Crystal & Case & Functional & Remark & Ionization energy at the positive polar face [eV] & Depth of the conduction band minimum below the vacuum level of the positive polar face [eV] \\
\hline
free-standing Hf$_{0.5}$Zr$_{0.5}$O$_{2}$ slab (parent phase: polar orthorhombic Pca21, orientation: (011), cation layers: 8) & polar axis c, Hf and Zr in alternate planes, with 1 HCl taken up on each face per 37 Å² cell & r2SCAN+rVV10 & not checked against measurements; it may have no barrier to the lower form; sensitive to the arrangement of H; only metastable; the k-mesh can miss a band edge & 6.24 & 3.36 \\